Computed values

- In$_4$NiBa in Pmma: r2SCAN spectral width of the indefinite-permittivity range 0.00 eV, mean interband ε″ (800–2500 nm) 38
- Au$_4$Pd$_2$La$_3$ in C2/m: r2SCAN spectral width of the indefinite-permittivity range 0.00 eV, mean interband ε″ (800–2500 nm) 28
- Al$_3$La$_5$Sr in P6$_3$/mcm: r2SCAN spectral width of the indefinite-permittivity range 0.00 eV, mean interband ε″ (800–2500 nm) 37
- Zn$_3$RhSc$_2$ in R$\bar{3}$m: r2SCAN spectral width of the indefinite-permittivity range 0.00 eV, mean interband ε″ (800–2500 nm) 29
- Ga$_2$InCa in P4/mmm: r2SCAN spectral width of the indefinite-permittivity range 0.00 eV, mean interband ε″ (800–2500 nm) 52
- Hf4N3S in P63/mmc: r2SCAN spectral width of the indefinite-permittivity range 0.00 eV, mean interband ε″ (800–2500 nm) 41
- Ga$_2$CuPtCa in I$\bar{4}$m2: r2SCAN spectral width of the indefinite-permittivity range 0.00 eV, mean interband ε″ (800–2500 nm) 37
- Mg2RhIn in P4/mmm: r2SCAN spectral width of the indefinite-permittivity range 0.00 eV, mean interband ε″ (800–2500 nm) 38
- ZnNb$_4$ in Fmmm: r2SCAN spectral width of the indefinite-permittivity range 0.00 eV, mean interband ε″ (800–2500 nm) 56
- Rh3PdB2 in Pm: r2SCAN spectral width of the indefinite-permittivity range 0.00 eV, mean interband ε″ (800–2500 nm) 40
- Rh3PdGa2 in Pmc21: r2SCAN spectral width of the indefinite-permittivity range 0.00 eV, mean interband ε″ (800–2500 nm) 58
- Cu$_2$Pd$_8$Zr in C2/m: r2SCAN spectral width of the indefinite-permittivity range 0.00 eV, mean interband ε″ (800–2500 nm) 51
- AlCu$_2$Ca$_2$ in Immm: r2SCAN spectral width of the indefinite-permittivity range 0.00 eV, mean interband ε″ (800–2500 nm) 47
- Y$_3$BC$_3$ in P4/mmm: r2SCAN spectral width of the indefinite-permittivity range 0.00 eV, mean interband ε″ (800–2500 nm) 8.1
- Sn$_4$SbP$_2$ in R$\bar{3}$m: r²SCAN+rVV10 spectral width of the indefinite-permittivity range 0.00 eV, mean interband ε″ (800–2500 nm) 66
- Zn$_3$AuLa$_2$Ge$_4$ in P$\bar{4}$m2: r2SCAN spectral width of the indefinite-permittivity range 0.10 eV, mean interband ε″ (800–2500 nm) 33